Zr4CuP (space group P4/mcc), r2SCAN structure
functional: PBEsol + Boltzmann transport with a constant mean free path
remark: the same calculation in r2SCAN missed its lab check
low-field ordinary Hall constant at 295 K for a field applied along the a direction (positive if hole-like): 0.924 ×10⁻¹⁰ m³/C
ordinary weak-field Hall coefficient at 295 K with the field along the c axis (negative for electron-like carriers): 2.49 ×10⁻¹⁰ m³/C
directionally averaged low-field Hall coefficient R_0 at T = 295 K: 1.45 ×10⁻¹⁰ m³/C

β-gallium(III) oxide (space group C2/m), Si_Ga–O_i, charge 0, spin 1/2, on the Ga site with 4 O at a mean 1.84 Å, about C1 symmetry
functional: PBEsol on HSE06 geometries
remark: this charge is never the stable one
net unpaired spin on all gallium atoms combined: -0.01 electrons
net unpaired spin on all oxygen atoms combined: 1.01 electrons
net unpaired spin on all silicon atoms combined: -0.01 electrons

Mo(NtBu)2(NMe2)2 adsorbed on hydroxylated monoclinic HfO2(-111), with 2.3 terminal OH and 2.3 bridging OH per nm², coverage 0.57 per nm², intact
functional: RPBE-D3//r2SCAN+rVV10
remark: not checked against measurements
adsorption energy E_ads (negative = exothermic): -1.53 eV

bare (0001) face of ruthenium, reaction C5H7O2* + H2 → Hacac + H* at a full inhibitor layer of acetylacetone (enol) (bound by Hacac → C5H7O2* + ½ H2; 2.5 per nm²), 1.57 nm² cell, gas at 10 Pa
functional: transition-state theory on r2SCAN+rVV10
remark: this method missed its lab check on layers' densities and losses; the adsorbed molecule has a nearly broken bond; the loss may only thin the layer; with estimated vibrations
common logarithm of the net per-site reaction rate in s⁻¹ at 150 °C, competition from other reactions ignored: -11.5
common logarithm of the net per-site reaction rate in s⁻¹ at 250 °C, competition from other reactions ignored: -7.3
common logarithm of the net per-site reaction rate in s⁻¹ at 350 °C, competition from other reactions ignored: -4.5
common logarithm of the net per-site reaction rate in s⁻¹ at 450 °C, competition from other reactions ignored: -2.5

polar Pca2₁ Hf0.5Zr0.5O2 containing Lu on 12.5% of cation sites together with compensating O-site vacancies on 3.12% of O sites, stress-free, one quasi-random Hf14Zr14Lu4O62 cell, lowest unconstrained path found for polarization reversal in 32 formula units
functional: DFT-r2SCAN
remark: not checked against measurements
ferroelectric switching barrier: 27.1 meV per formula unit

the gas-phase dissociative ionization e⁻ + YCl2(OEt) → YCl(OEt) + Cl⁺ + 2 e⁻
functional: r2SCAN-D4//ωB97X-D3(BJ)
remark: not checked against measurements
0 K thermochemical threshold energy: 18.31 eV

cleavage of the Sc–O bond by HF in water for the Sc(OH)F(H2O)-OSc(OH)2(H2O) cluster model of Sc2O3, 3 further explicit waters, etchant at 1 mol/L, a path on which the metal first binds the new group
functional: ωB97M-V/SMD//B3LYP-D4
remark: this method missed its lab check; the metal has fewer neighbors than in many solids, so may react far more easily than its film; the metal may hold too few waters; ωB97M-V's barriers on metals are below measured ones; forms with a further bridge, which can be much lower, were left out
overall free-energy barrier ΔG‡ (25 °C, largest climb from the reactants or any earlier minimum): 43.5 kJ/mol
common logarithm of the transition-state theory (TST) rate per bond per second in 1 molar etchant at 25 °C: 5.2

ruthenium aluminide (space group Pm-3m), helium trapped by the ruthenium vacancy, He next to 8 Al and 6 Ru
functional: DFT-r2SCAN
d_min(He-Al): 2.64 Å
d_min(He-Ru): 3.00 Å
off-centre distance of helium from the closest ideal ruthenium site (vacated): 0.00 Å